Calculated properties

DFT-r2SCAN predicts that an O atom (bonded to 3 In and 1 Zn; 3.88 Å from the defect) at an O vacancy holding one H (charge +1; as H on metal; the missing O was bonded to 4 In; nearest metals In at 2.2 Å, In at 2.3 Å, In at 2.5 Å, In at 2.7 Å and Zn at 2.9 Å) in amorphous In-Zn-O with In:Zn = 5:1 (remark: such values missed their lab check; a learned potential made the glass; the sign means little, as η is near 1) has a C_Q(¹⁷O) of 2.52 MHz and a quadrupolar asymmetry of 0.97.
transition-state theory on r2SCAN+rVV10 gives the reaction O-H* + MoO2Cl2 → O-MoO2Cl* + HCl at a full inhibitor layer of trichloro(propyl)silane (bound by Si(nPr)Cl3 + H* → SiC3H7Cl2* + HCl; 2.7 per nm²) on a-Al₂O₃ (7.2 OH/nm²) (lateral cell area 1.11 nm², under 10 Pa of gas) (remark: not checked against measurements; from a constrained structure, not a true saddle; one patch of a glass that a learned potential made; the separated products may be too high; the slab has a lower form; with estimated vibrations) a log10 of the net turnover frequency in s⁻¹ at 250 °C, neglecting competing reactions of -3.9, a log10 of the net turnover frequency in s⁻¹ at 400 °C, neglecting competing reactions of -3.3 and a log10 of the net turnover frequency in s⁻¹ at 550 °C, neglecting competing reactions of -2.9.
DFT-r2SCAN gives arsenic-site antimony in GaAs (gallium arsenide) (electrically neutral) a direction-independent on-site spring constant k of antimony of 11.7 eV/Å².
transition-state theory on CCSD(T)//PBE0-D3(BJ) predicts that the gas-phase reaction La(OiPr)3 → La(OH)(OiPr)2 + propene (remark: not checked against measurements) has a decadic logarithm of k∞ in s⁻¹ at a temperature of 200 °C of -17.4, a decadic logarithm of k∞ in s⁻¹ at a temperature of 300 °C of -12.0 and a decadic logarithm of k∞ in s⁻¹ at a temperature of 400 °C of -8.2.